Calculated properties

Rb2TaF2Br4 (space group C2/m) / GGA-PBEsol / density of states within about 0.4 eV of the Fermi level 0.310 states/eV per atom
IrAl6Si2 (space group P-62m), (10-10) surface, 5.8 Å film / mBEEF / density of states within about 0.2 eV of the Fermi level 0.289 states/eV per atom
Y4NiPd3As4 (yttrium nickel palladium arsenide) (space group Pm) / GGA-PBEsol / density 7.859 g/cm³ / mean distance to the nearest neighbour 2.655 Å / lattice constant a 6.916 Å / lattice constant b 4.081 Å / lattice constant c 7.735 Å / β of the conventional cell 90.88 °
NiAu4Cu5 intermetallic (space group P4/mmm), (110) face, film 4.1 angstroms in thickness / r²SCAN / mean distance to the nearest neighbour 2.527 Å / distance between the film's outermost nuclei 2.138 Å / shortest distance between two atoms 2.349 Å
H2 S1 Se1 Y2 (space group P-3m1) / SCAN+rVV10 / calculated widest gap near the Fermi level 2.404 eV / calculated gap between filled and empty levels 2.404 eV
Y5BSe4 (space group I4/m), Sc substituting for Y (next to 2 B and 4 Se), 1 in 15 / HSE / density of states within about 0.4 eV of the Fermi level 0.284 states/eV per atom
InAl2Ga2P3As2 (space group Cm) / GGA-PBEsol / formation energy -0.38 eV/atom
NiSe (space group R-3m), sheet, 3 layers / HSE06+D3(BJ) / work function 5.02 eV
MnAl6 intermetallic (space group Cmcm), Mn-site Mo, on 1 of 4 sublattice sites / r²SCAN / lattice constant a 7.535 Å / lattice constant b 6.464 Å / lattice constant c 8.829 Å / mean distance from the doped site to its 10 nearest neighbours 2.612 Å / change in volume per atom 2.770 %
Ta2WTiC4 (space group I-4m2) / HSE / calculated band gap 0.00 eV
Ti3Se4 (space group P63/m), Hf substituting for Ti, 1 in 12 / GGA-PBEsol / substitution energy 0.04 eV
Pt5Cu intermetallic (space group P4/mmm), (110) face, film 5.8 angstroms in thickness / r²SCAN / surface energy 2.06 J/m2
Sc5CoNi4 intermetallic (space group P4/mmm), (110) face, film 4.4 angstroms in thickness / HISS (remark: doubtful) / work function 3.40 eV
Pd12AuIn3 intermetallic (space group P4/mmm), neutral In vacancy (site 1 of 2), supercell of 32 atoms / GGA-PBEsol / density of states within about 0.4 eV of the Fermi level 0.916 states/eV per atom
V4CrCo intermetallic (space group P4/mmm), (110) face, film 4.1 angstroms in thickness / r²SCAN / surface energy 2.89 J/m2
La2Ir3RhSi4 (lanthanum iridium rhodium silicide) (space group C222), Si-site In (next to 4 Ir and 1 Si), on 1 of 12 sublattice sites / GGA-PBEsol / density of states within about 0.4 eV of the Fermi level 0.442 states/eV per atom